Computed values

We ran r2SCAN meta-GGA on hexagonal ScZrAl (space group P6$_3$/mmc) and found that its density is 4.33 g/cm³, its cohesive energy is 4.79 eV/atom and its states at Fermi level is 0.48 per eV per atom.

We ran r2SCAN meta-GGA on cubic LiNiZnSb (space group F$\bar{4}$3m) and found that its density is 7.20 g/cm³, its energy above competing phases is 176 meV/atom, its cohesive energy is 2.80 eV/atom and its states at Fermi level is 0.25 per eV per atom.

We ran r2SCAN meta-GGA on tetragonal Rh$_2$BeP$_2$ (space group P4$_2$/nmc) and found that its density is 6.16 g/cm³, its energy above competing phases is 267 meV/atom, its cohesive energy is 4.75 eV/atom and its states at Fermi level is 0.56 per eV per atom.

We ran r2SCAN+rVV10 on GeSiSe4 (space group I-4) and found that its density is 4.39 g/cm³ and its cohesive energy is 3.69 eV/atom.

When orthorhombic PtGeSe (space group Pca2$_1$) is calculated with r2SCAN meta-GGA, the density is 10.33 g/cm³, the energy above competing phases is -187 meV/atom and the cohesive energy is 4.65 eV/atom. Experimentally, it has a density of 10.57 g/cm³ (X-ray density).

We ran r2SCAN+rVV10 on orthorhombic La$_4$N$_2$S$_3$ (space group Pnnm) and found that its density is 5.38 g/cm³, its energy above competing phases is -43 meV/atom and its cohesive energy is 6.21 eV/atom.

When CaBi2Te4 (space group R-3m) is calculated with r2SCAN+rVV10, the density is 6.67 g/cm³ and the cohesive energy is 3.19 eV/atom.

We ran DFT (PBE) on tetragonal Ca$_2$YbGa$_2$H$_2$ (space group I4/mmm) and found that its density is 4.78 g/cm³, its energy above competing phases is 12 meV/atom, its cohesive energy is 2.69 eV/atom and its states at Fermi level is 0.46 per eV per atom.

When Ge3SbTe4I (space group P3m1) is calculated with r2SCAN+rVV10, the density is 5.96 g/cm³ and the cohesive energy is 3.03 eV/atom.

When tetragonal Lu$_2$Ni (space group I4/mcm) is calculated with r2SCAN meta-GGA, the density is 10.39 g/cm³, the energy above competing phases is 74 meV/atom, the cohesive energy is 4.68 eV/atom and the states at Fermi level is 1.11 per eV per atom.

We ran r2SCAN meta-GGA on rhombohedral AgIrS$_2$ (space group R3m) and found that its density is 8.17 g/cm³ and its cohesive energy is 4.31 eV/atom.

We ran r2SCAN meta-GGA on HoNa3Cl6 (space group R3) and found that its density is 2.87 g/cm³ and its energy above competing phases is -8 meV/atom.

We ran r2SCAN meta-GGA on orthorhombic Mg$_2$Ga (space group Pnma) and found that its density is 3.31 g/cm³, its energy above competing phases is 17 meV/atom, its cohesive energy is 2.22 eV/atom and its states at Fermi level is 0.30 per eV per atom. Experimentally, Mg2Ga (P-62c) has a density of 3.25 g/cm³ (single crystal, X-ray density).

When BaAgPb (space group P-6m2) is calculated with r2SCAN meta-GGA, the density is 7.70 g/cm³, the energy above competing phases is 35 meV/atom, the cohesive energy is 3.07 eV/atom and the states at Fermi level is 0.50 per eV per atom.

We ran r2SCAN+rVV10 on monoclinic RbBiCr$_2$O$_8$ (space group C2/m) and found that its density is 4.26 g/cm³ and its cohesive energy is 4.66 eV/atom.

We ran r2SCAN meta-GGA on rhombohedral LaYCF (space group R$\bar{3}$m) and found that its density is 5.46 g/cm³, its energy above competing phases is 34 meV/atom, its cohesive energy is 5.88 eV/atom and its states at Fermi level is 0.36 per eV per atom.